Simulation summary

compound  symmetry  system  theory  cell parameter a [Å]  lattice parameter c [Å]  mean dopant–neighbour distance over the 8 closest atoms [Å]  change in average atomic volume [%]
RuCoAl2  I4/mmm  Pt substituting for Ru, 12.5% Pt  PBEsol  4.111  11.68  2.572  0.401